vdW-DF-cx predicts that HfB2 (space group P6/mmm) (on the lattice of TaB2) has a lowest optical phonon frequency at Γ (imaginary shown as negative) of 503.4 cm^-1.
PBE gives Cs2Sn2Cl3I3 (space group No. 47) a crystal density of 3.813 g/cm^3, an average nearest-neighbor distance of 3.157 Å, a lattice parameter a of 5.589 Å, a cell length b of 6.088 Å, a c-axis length of 12.68 Å and an average Sn-site bond length (6 nearest neighbors) of 3.002 Å.
TPSS predicts that AgAu2 (space group Immm) (-4.5% biaxial strain in the (001) plane) has a theoretical band gap Eg of 0.00 eV.
rigid-ion Morse (force field) gives ordered Mg0.5Zn0.5O (space group No. 166) (uniaxially strained by +3% along [0001]) a cell volume per atom of 9.4 A^3/atom.
rVV10 gives ordered Ta0.5Nb0.5S2 (space group No. 187) (biaxially strained by +0.8% in the (0001) plane) a lattice parameter a of 3.394 Å, a c-axis length of 12.04 Å, a crystal density of 5.558 g/cm^3, an average nearest-neighbor distance of 2.509 Å, a smallest first-neighbour distance of tantalum of 2.508 Å and a first-shell Ta bond distance (max.) of 2.508 Å.
r2SCAN gives In4Ga2As3Sb3 (space group No. 5) (uniaxially strained by -1.2% along [001]) a first-shell Ga bond distance (max.) of 2.662 Å and a mean transverse strain ε_trans of 0.411 %.
r2SCAN predicts that the strontium gallium selenide SrGa2Se4 (space group No. 66) (biaxially strained by +2.4% in the (010) plane) has a cell volume per atom of 28.2 A^3/atom.
PBEsol gives Ga3AlAs4 (space group R3m) a cell volume per atom of 22.7 A^3/atom.
SCAN predicts that cubic BaTiO3 ((001) biaxial strain, ε∥ = +2.4%, ε⊥ = 0) has a strain energy of 18.45 meV atom⁻¹ and an average in-plane stress (σxx + σyy)/2 (tensile > 0) of 9.367 GPa.
PET-OMat-S (machine-learned potential) predicts that the iron platinum boride Fe3PtB2 (space group No. 42) has a lowest optical phonon frequency at Γ (imaginary shown as negative) of -119.5 cm^-1.
PET-OMat-S (machine-learned potential) gives Ta2Zr3Al intermetallic (space group No. 155) a cell volume per atom of 20.2 A^3/atom.
rVV10 gives the copper tin zinc oxide CuSn2ZnO4 (space group No. 99) (under 6 GPa) a theoretical band gap Eg of 0.00 eV.